Hf2ZrCo in Pnma / r²SCAN / average partial charge on hafnium by Bader partitioning: 0.62 e / average partial charge on zirconium by Bader partitioning: 0.95 e / average partial charge on cobalt by Bader partitioning: -2.18 e
Ta14Al in P42/mnm, No. 136 / r²SCAN / average partial charge on tantalum by Bader partitioning: -0.01 e / average partial charge on aluminum by Bader partitioning: 0.15 e